First-principles data

GGA-PBEsol run on Ti-Cu compound TiCu₂ in Fd3̄m finished: energy relative to the P6/mmm structure = 97.14 meV/atom, Poisson's ratio (Hill average) = 0.321, longitudinal speed of sound in a polycrystal = 5.591 km/s, transverse speed of sound in a polycrystal = 2.870 km/s, elastic Debye temperature = 404.8 K
HSE06 run on V-Sn compound VSn in I4/mmm (remark: doubtful: it includes the strain energy of another functional's geometry) finished: energy relative to the P6/mmm structure = 61.40 meV/atom